The band of the O-H stretch of OH bonded to Hf and Si (one mode per cell) at the reacting site before the step Hf-O-H* + Ti(OMe)4 → Hf-O-Ti(OMe)3* + MeOH (earlier: HfCl4 binds at O-H and loses Cl as HCl, then H2O replaces the grafted group's Cl with OH, releasing HCl (three times)) on α-cristobalite SiO₂(101) surface with 4.9 single silanol groups per nm² (1.6 nm² cell) was studied in GGA-PBEsol (remark: such values missed their lab check in r2SCAN+rVV10), where its wave number (harmonic) equals 3541 cm⁻¹.
The C_O–C_O pair in ferroelectric orthorhombic HfO₂ (charge +4, at a 4-fold site of O, C1 symmetry, local vibrational mode: the highest of 4, shared by the defect's C and C) was studied in HSE06 at r2SCAN's lattice (remark: its lab check passed, but had no case like this), where its wave number within the harmonic approximation equals 1533 cm⁻¹.